First-principles data

Calculations on the reaction CH2CH(CH2)O* → CH2CHCH2* + O* on Pt(111) with rev-vdW-DF2 yield a C-O separation at the saddle point for the dissociating bond of 1.93 Å, an imaginary frequency of the transition state (magnitude, rigid slab) of 428 cm⁻¹, a Q_ads^TS (Bader, net) of -0.46 e and a change in forward activation energy on including zero-point energy of -0.06 eV.